Q: What does r2SCAN give for interstitial Zr in amorphous Ru37Ta37N26 (initially placed in the largest voids and relaxed, averaged over sites) (remark: a learned potential made the glass)?
A: The electrons lost by Zr at the lowest-barrier hop's transition state (Bader analysis) is 1.82 e, the Bader volume of Zr at the saddle point of the lowest-barrier hop is 12.2 Å3, the m_Zr at the transition state (TS) of the lowest-barrier hop is 0 μB and the nearest-neighbour distance of Zr at the saddle point of the lowest-barrier hop is 2.12 Å.

Q: What does r2SCAN give for zirconium at the lanthanum position next to germanium at the lanthanum position in A-La2O3 (charge -2, atom: Zr with 5 O at 2.02 to 2.18 Å, part of the defect)?
A: The ground-state q_Bader(Zr) is 2.53 e.

Task: estimate the r2SCAN+rVV10 result for Zr single atom on free-standing 1L 1T-PtSe2 with one V_Pt (adsorbed from below) (remark: the atom pulls one of the sheet's from its place).
Answer: Zr Bader charge 1.77 e, m_Hirshfeld(Zr) 0.00 μB, net spin moment 0.0 μB, distance of closest approach between Zr and Pt atoms 2.46 Å and distance of closest approach between Zr and Se atoms 2.81 Å

Task: estimate the r2SCAN result for Hf on Zr's site next to N on O's site in monoclinic ZrO2 (P21/c) (charge -1, on the O site with 4 Zr at 2.15 to 2.27 Å).
Answer: QTAIM charge of a single Zr atom 3.0 Å away from the defect centre 2.60 e, average Bader charge of 2 O atoms 3.2 Å from the defect center -1.31 e, average Bader charge of 2 O atoms 3.5 Å from the defect center -1.35 e, QTAIM charge of a single O atom 4.2 Å away from the defect centre -1.30 e, QTAIM charge of a single O atom 4.3 Å away from the defect centre -1.31 e and QTAIM charge of a single O atom 4.7 Å away from the defect centre -1.30 e

Task: estimate the r2SCAN result for an extra Zr atom in amorphous W39Si23N38 (relaxed from the largest voids, mean over sites) (remark: a learned potential made the glass).
Answer: net atomic charge of Zr at its resting site from Bader analysis 1.97 e, volume enclosed by the zero-flux surfaces around Zr at its equilibrium site 12.5 Å3, magnetic moment of Zr at rest 0 μB and dNN of Zr at its relaxed site 2.14 Å

Q: What does r2SCAN give for zirconium at the platinum position in Al2Pt (No. 225)?
A: The net Bader charge of zirconium is 0.58 e, the magnetic moment on the Zr atom is 0 μB, the defect relaxation volume is 9.8 Å3, the shortest zirconium-aluminum distance is 2.71 Å and the shortest zirconium-platinum distance is 3.48 Å.

Task: estimate the r2SCAN on r2SCAN+rVV10 geometries result for a Zr atom (in Cl3Zr; bonded to 3 Cl, and to 2 O of the surface) of reacted ZrCl4 (split into Cl3HOZr (with OH from the slab, on O) and Cl (on Ge)) on Ge(100)-(2×1) with every dimer capped by one OH and one H, the OH groups aligned on one side of the row (0.78 nm⁻² coverage) (remark: other products may be lower).
Answer: ground-state partial charge on Zr from Bader analysis 2.47 e

Task: estimate the r2SCAN result for a Zr atom (bonded to 6 O at 2.08 to 2.25 Å and 1 N at 2.72 Å; 1.9 Å from the defect's centre; 2.7 Å into the amorphous ZrO2 from the electrode's outer plane) at an O vacancy (2.0 Å into the amorphous ZrO2 from the electrode's outer plane) in a stack of sandwich of non-crystalline ZrO2 between TiN(001) slabs (oxygen content raised by 5.2 atoms per nm²) (remark: one small model of the interface; includes a wider rearrangement of the stack; atoms move off their sites; the defect has rebonded away from its first site).
Answer: Bader partial charge q of zirconium (ground state) 2.65 e and occupancy gain of the atom carrying the core hole (states within about ±1 eV of EF) 0.50